First-principles data

Crystal, Space group, Case, Functional, Electronic density of states near the Fermi level (within about 0.4 eV) [states/eV per atom]
YScSi3Ge3, #12, -, BEEF-vdW, 0.361
Ta5W2CN6, #156, "oxygen on the nitrogen site (ON) (site 3 of 6), 16.7% O-doped", DFT-HSE06, 0.222
ThCr2Si2-type SrCo2Si2, I4/mmm, "neutral Si vacancy, 25-atom cell", optB86b-vdW, 0.592
Y3SnC, #166, "sulfur on the carbon site (SC), 1/7 substitution", DFT-PBEsol, 0.470
W2MoSi5C8, #160, -, DFT-PBEsol, 0.338
Mg2Pt5Au, #55, "neutral missing gold atom (VAu), 32-site supercell", DFT-HSE06, 0.563
WC-type MoN, -, "bromine on the nitrogen site (BrN), 5.56% Br-doped", DFT-PBEsol, 0.558
A15 Mo3Al, #223, "lithium on the molybdenum site (LiMo), 1/24 substitution", mBEEF, 0.514